RPBE on r2SCAN geometries predicts that a Bi-on-Nb substitution in Al<sub>3</sub>Nb (No. 139) (remark: not checked against measurements) has a Bi impurity formation energy, referenced to bulk Bi and bulk Nb of 5.52 eV. r²SCAN gives N trapped at a vacancy of Ti in TiB2 (P6/mmm) (N next to 2 B, including the vacancy's formation, N taken from NH3 with release of H2, removed Ti referred to the pure element) (remark: not checked against measurements) a solution energy without ZPE correction of 8.98 eV and a solution energy E<sub>sol</sub> including zero-point energy of 8.55 eV. RPBE on r2SCAN geometries predicts that a Re-on-Al substitution in ScAl<sub>3</sub> (No. 221) (element-rich limits at μ<sub>i</sub> = μ<sub>i</sub>(pure element) or where a vacancy formation energy reaches zero, other compounds neglected) (remark: not checked against measurements) has a solution energy of Re under Al-rich conditions, relative to bulk Re of 0.51 eV and a solution energy of Re under Sc-rich conditions, relative to bulk Re of -0.07 eV. r²SCAN predicts that a Mg-on-Sc substitution in AlSc (No. 221) (element-rich limits at μ<sub>i</sub> = μ<sub>i</sub>(pure element) or where a vacancy formation energy reaches zero, other compounds neglected) (remark: not checked against measurements) has a solution energy of Mg under Sc-rich conditions, relative to bulk Mg of 0.91 eV and a solution energy of Mg under Al-rich conditions, relative to bulk Mg of -0.08 eV. RPBE on r2SCAN geometries gives a Pt-on-Nb substitution in Nb<sub>4</sub>N<sub>3</sub> (No. 139) (most stable of the symmetry-inequivalent sites) (remark: not checked against measurements) a Pt impurity formation energy, referenced to bulk Pt and bulk Nb of 2.71 eV. HSE06 on r2SCAN geometries predicts that an extra Ir atom in amorphous Na2Si2O5 (charge +1, Fermi level at mid-gap, mean over cells' lowest sites) (remark: not checked against measurements; a learned potential made the glass) has an insertion energy relative to an isolated Ir atom of -3.46 eV. PBEsol on r2SCAN geometries gives an additional nickel atom in the amorphous SrTiO<sub>3</sub> matrix (charge state +3, E<sub>F</sub> at midgap, averaged over the lowest-energy site of each cell) (remark: not checked against measurements; a learned potential made the glass) a heat of solution relative to bulk Ni of 1.99 eV and an insertion energy relative to an isolated Ni atom of -3.47 eV. RPBE on rescaled r2SCAN geometries predicts that F at a vacancy trap on the Si sublattice of WSi<sub>2</sub> (No. 139) (F with 1 W and 4 Si neighbors, incl. vacancy formation, μ_F from HF with H<sub>2</sub> released, μ_Si from pure Si) (remark: not checked against measurements; vacancy energies converge slowly with the cell's size in this crystal) has a solution energy without ZPE correction of 3.51 eV and an impurity solution energy after r2SCAN zero-point correction of 3.45 eV.